{"compound": "monoclinic hafnium(IV) oxide", "system": "Cr_Hf, net spin 2 μB at charge 0 and 3 μB at charge -1", "method": "HSE06", "remark": "such values missed their lab check", "reorganization energy in charge state 0, from the optimized geometry of charge state -1 [eV]": 1.05, "S (q = 0, from the q = -1 geometry)": 22, "effective phonon energy ħΩ in charge state 0, along the 0/-1 configuration coordinate [meV]": 41, "reorganization energy in charge state -1, from the optimized geometry of charge state 0 [eV]": 1.25, "S (q = -1, from the q = 0 geometry)": 28, "effective phonon energy ħΩ in charge state -1, along the 0/-1 configuration coordinate [meV]": 40}